Calculated properties

Q: What does DFT-PBEsol give for SnGaMn6 (space group P4/mmm, tetragonal) (remark: not the ground state; doubtful)?
A: The wavenumber of the lowest-lying optical phonon at the Brillouin zone centre (negative if imaginary) is 123.4 cm⁻¹.

Q: What does DFT-PBEsol give for HfBaAs2O8 (space group C2/m, monoclinic)?
A: The formation energy per atom is -2.29 eV atom⁻¹.

Task: estimate the DFT-r2SCAN result for LuLaMgO4 (space group Aem2, orthorhombic) (6 GPa) (remark: doubtful).
Answer: hole effective mass m_h* harmonically averaged over directions 1.807 mₑ

Q: What does AM05 give for RuLa3Mg (space group Pm-3m, cubic) ((001) plane strained biaxially by +1%)?
A: The electronic DOS in a window of about ±0.2 eV centered on the Fermi energy is 0.929 states/eV per atom, the strain energy E_s is 2.015 meV/atom and the average of the two in-plane principal stresses (tension taken as positive) is 0.883 GPa.

Q: What does DFT-HSE06 give for Ir5Ta4P5 (space group I-4, tetragonal) (4 GPa)?
A: The atomic volume is 17.3 Å³/atom.

Q: What does DFT-r2SCAN give for CuAg9 (space group C2/m, monoclinic) (+2% [001] uniaxial strain)?
A: The lattice parameter a is 19.92 angstrom, the b is 2.874 angstrom, the unit-cell parameter c is 5.947 angstrom, the density is 10.20 g/cm^3, the avg. NN distance r_NN is 2.809 angstrom and the d_min(Ag–first shell) is 2.753 angstrom.

Task: estimate the PET-OMat-S (machine-learned potential) result for Ga4Mn3PdY2 (space group P-4m2, tetragonal) (remark: doubtful: it relaxed to a cell whose proportions differ from the given one's by over 8%).
Answer: bulk modulus B_0 58 GPa

Task: estimate the DFT (LDA) result for Ti2MoWAg6Al6 (space group Fmmm) (+2.4% uniaxial strain along [010]).
Answer: electronic DOS in a window of about ±0.4 eV centered on the Fermi energy 0.699 states/eV per atom